When an O atom (bonded to 3 In and 1 Zn; 3.72 Å from the defect) at interstitial H (charge +1; as a hydroxyl; nearest metals Zn at 2.6 Å, In at 2.6 Å, In at 2.6 Å, Zn at 3.0 Å and Ga at 3.0 Å) in amorphous phase of In-Ga-Zn-O with 2:1:1 cation stoichiometry is calculated with r2SCAN (remark: such values missed their lab check; a learned potential made the glass), the quadrupole coupling C_Q of ¹⁷O is 1.73 MHz and the field-gradient asymmetry η is 0.83.
When an O atom (neighbours Ga at 1.86 Å (which has 3 O), Zn at 1.93 Å (4 O), In at 2.15 Å (5 O); 2.1 Å from the defect) at an O vacancy (charge 0; the missing O was bonded to 3 Ga; nearest metals Ga at 1.7 Å, Ga at 1.9 Å, Ga at 2.4 Å, Ga at 2.8 Å and Zn at 3.3 Å) in amorphous InGaZnO4 (cooled at 3 K/ps) is calculated with HSE06 on r²SCAN geometries (remark: such values missed their lab check; a learned potential made the glass), the quadrupole coupling C_Q of ¹⁷O is 5.26 MHz and the field-gradient asymmetry η is 0.30.
When an O atom (bonded to 1 In and 2 Ga; 2.84 Å from the defect) at an O vacancy holding one H (charge +1; as H on metal; the missing O was bonded to 2 In, 1 Ga and 1 Zn; nearest metals Ga at 1.8 Å, In at 2.1 Å, Zn at 2.5 Å, In at 2.5 Å and In at 3.6 Å) in amorphous phase of In-Ga-Zn-O with 2:3:1 cation stoichiometry is calculated with HSE06 on r²SCAN geometries (remark: such values missed their lab check; a learned potential made the glass), the quadrupole coupling C_Q of ¹⁷O is 5.17 MHz.
When an O atom (bonded to 1 Ga and 2 Zn; 3.55 Å from the defect) at an O vacancy holding one H (charge -1; as H on metal; the missing O was bonded to 1 In and 2 Zn; nearest metals Zn at 1.6 Å, Zn at 1.9 Å, In at 2.0 Å, Zn at 3.0 Å and Zn at 3.1 Å) in amorphous phase of In-Ga-Zn-O with 1:1:2 cation stoichiometry is calculated with HSE06 on r²SCAN geometries (remark: such values missed their lab check; a learned potential made the glass; it may ionize in a larger cell; metals trap two of the electrons, and in HSE06 such forms are almost never as stable as charge +1; the sign means little, as η is near 1), the quadrupole coupling C_Q of ¹⁷O is -4.34 MHz.
When an O atom (bonded to 2 In and 2 Zn; 3.10 Å from the defect) at interstitial H (charge -1; as H on metal; nearest metals In at 1.7 Å, Ga at 2.6 Å, Zn at 2.7 Å, Ga at 2.8 Å and Zn at 3.1 Å) in amorphous phase of In-Ga-Zn-O with 2:1:3 cation stoichiometry is calculated with HSE06 on r²SCAN geometries (remark: such values missed their lab check; a learned potential made the glass; usually not the lowest form at this charge; includes a lasting rearrangement of the glass), the quadrupole coupling C_Q of ¹⁷O is 2.55 MHz.
We ran HSE06 on r²SCAN geometries on an O atom (bonded to 4 Zn at 1.89 to 2.28 Å) in amorphous indium zinc oxide with an atomic In:Zn ratio of 1:5 (defect-free, quenched sample 2) (remark: such values missed their lab check; a learned potential made the glass) and found that its quadrupole coupling C_Q of ¹⁷O is -2.77 MHz.
When an O atom (bonded to 2 In and 2 Ga; to 1 In and 2 Ga without the defect; 2.21 Å from the defect) at an O vacancy (charge 0; the missing O was bonded to 1 In and 2 Ga; nearest metals Ga at 1.3 Å, Ga at 1.6 Å, In at 2.2 Å, In at 3.4 Å and Ga at 3.4 Å) in amorphous In-Ga-Zn oxide (In:Ga:Zn = 1:4:1) is calculated with HSE06 on r²SCAN geometries (remark: such values missed their lab check; a learned potential made the glass), the quadrupole coupling C_Q of ¹⁷O is -3.82 MHz.
We ran LAK on r²SCAN geometries on an O atom (bonded to 2 In and 1 Ga at 1.83 to 2.11 Å) (the lower in coupling of 2 such) in amorphous indium gallium oxide with an atomic In:Ga ratio of 3:1 (defect-free, quenched sample 2) (remark: such values missed their lab check; a learned potential made the glass) and found that its quadrupole coupling C_Q of ¹⁷O is 4.79 MHz.
We ran LAK on r²SCAN geometries on an O atom (bonded to 2 In and 2 Ga; 2.91 Å from the defect) at interstitial H (charge +1; as a hydroxyl; nearest metals Ga at 2.5 Å, Ga at 2.6 Å, Ga at 2.6 Å, In at 2.8 Å and In at 2.9 Å) in amorphous indium gallium oxide with an atomic In:Ga ratio of 2:1 (remark: such values missed their lab check; a learned potential made the glass) and found that its quadrupole coupling C_Q of ¹⁷O is -2.22 MHz.
We ran HSE06 on r²SCAN geometries on an O atom (bonded to 1 In and 2 Ga; 3.48 Å from the defect) at an O vacancy holding one H (charge -1; as H on metal; the missing O was bonded to 3 Ga; nearest metals Ga at 1.9 Å, Ga at 2.0 Å, Ga at 2.6 Å, Ga at 3.2 Å and Ga at 3.4 Å) in amorphous In-Ga oxide (In:Ga = 1:5) (remark: such values missed their lab check; a learned potential made the glass; metals trap two of the electrons, and in HSE06 such forms are almost never as stable as charge +1) and found that its quadrupole coupling C_Q of ¹⁷O is 5.72 MHz.
We ran LAK on r²SCAN geometries on an O atom (bonded to 3 In and 1 Zn; 3.97 Å from the defect) at an O vacancy holding one H (charge -1; as H on metal; the missing O was bonded to 3 In and 1 Ga; nearest metals Ga at 2.0 Å, In at 2.3 Å, In at 2.3 Å, In at 2.8 Å and Zn at 3.5 Å) in amorphous phase of In-Ga-Zn-O with 3:2:1 cation stoichiometry (remark: such values missed their lab check; a learned potential made the glass; it may ionize in a larger cell; metals trap two of the electrons, and in HSE06 such forms are almost never as stable as charge +1; includes a lasting rearrangement of the glass) and found that its quadrupole coupling C_Q of ¹⁷O is 3.20 MHz.
When an O atom (bonded to 1 In and 3 Zn at 1.92 to 2.17 Å) in amorphous phase of In-Ga-Zn-O with 5:1:6 cation stoichiometry (defect-free, quenched sample 3) is calculated with r²SCAN with semicore states (remark: such values missed their lab check; a learned potential made the glass; the sign means little, as η is near 1), the quadrupole coupling C_Q of ¹⁷O is -2.57 MHz.
We ran LAK on r²SCAN geometries on an O atom (bonded to 2 In and 1 Ga at 1.84 to 2.15 Å) in amorphous phase of In-Ga-Zn-O with 2:2:1 cation stoichiometry (defect-free, quenched sample 4) (remark: such values missed their lab check; a learned potential made the glass) and found that its quadrupole coupling C_Q of ¹⁷O is 4.48 MHz.
When an O atom (bonded to 3 In at 2.04 to 2.24 Å) in amorphous form of In2O3 (defect-free, quenched sample 2) is calculated with HSE06 on r²SCAN geometries (remark: such values missed their lab check; a learned potential made the glass), the quadrupole coupling C_Q of ¹⁷O is -4.28 MHz.
When an O atom (bonded to 3 In and 1 Zn; 3.42 Å from the defect) at an O vacancy (charge +2; the missing O was bonded to 4 In; nearest metals In at 2.1 Å, In at 2.3 Å, In at 2.3 Å, In at 2.6 Å and Zn at 3.0 Å) in amorphous indium zinc oxide with an atomic In:Zn ratio of 1:1 is calculated with r2SCAN (remark: such values missed their lab check; a learned potential made the glass), the quadrupole coupling C_Q of ¹⁷O is -2.12 MHz and the field-gradient asymmetry η is 0.72.
When an O atom (bonded to 2 In and 1 Ga; 2.92 Å from the defect) at interstitial H (charge +1; as a hydroxyl; nearest metals Zn at 2.3 Å, Zn at 2.4 Å, Zn at 2.4 Å, In at 2.5 Å and Ga at 3.0 Å) in amorphous phase of In-Ga-Zn-O with 4:2:3 cation stoichiometry is calculated with r2SCAN (remark: such values missed their lab check; a learned potential made the glass), the quadrupole coupling C_Q of ¹⁷O is 5.05 MHz and the field-gradient asymmetry η is 0.03.